Bi₃S₄ (bismuth sulfide) (R-3m, no. 166), phosphorus-on-sulfur substitution (P_S) (3-fold site), 1 of 16 replaced | HSE06+D3(BJ) | density of states within about 0.4 eV of the Fermi level 0.264 states/eV per atom
TiV₂Si₆ (titanium vanadium silicide) (C222, no. 21), neutral silicon vacancy (Vac_Si) (next to 5 Si, 3 Ti and 2 V), supercell of 36 atoms | HSE06 | density of states within about 0.4 eV of the Fermi level 0.313 states/eV per atom
SrAg7Zn5 (C2), Ga substituting for Zn (next to 6 Ag and 4 Zn), 1 in 10 | GGA-PBEsol | density of states within about 0.4 eV of the Fermi level 0.334 states/eV per atom
Ag₃SiTe₄ (I-42m, no. 121) | LDA | density of states within about 0.4 eV of the Fermi level 0.496 states/eV per atom